Computed values

Crystal, Case, Theory, Remark, Result
"polar orthorhombic (Pca21) ZrO2 with Gd on 6.25% of the cation sites, Ce on 3.12% of the cation sites and compensating vacancies on 1.56% of the O sites", "stress-free, one quasi-random Zr29Gd2CeO63 cell, single domain, axis 1 the long one and 3 along the polarization as counted from fluorite", DFT-LDA, not checked against measurements, elastic tensor component C11 370 GPa; elastic tensor component C22 381 GPa; elastic tensor component C33 373 GPa; elastic tensor component C23 135 GPa; elastic tensor component C13 134 GPa; elastic tensor component C12 161 GPa
clean Mo(110), "surface Mo atom (bonded to 10 Mo, and to O of the adsorbate; 0.1 Å above the adsorbate-free surface's top heavy atom) beside the adsorbed product of the step CoCp(CO)2 → Co(C5H5)(CO)* + CO*, adsorption density 0.89 nm⁻²", RPBE ΔSCF on r2SCAN+rVV10 geometries, "its lab check passed, but had no case like this; the product may have lower forms", Mo 3d5/2 XPS peak position on a Fermi-referenced binding-energy scale calibrated with one measured line 227.84 eV; Mo 3d5/2 CLS relative to the substrate component -0.06 eV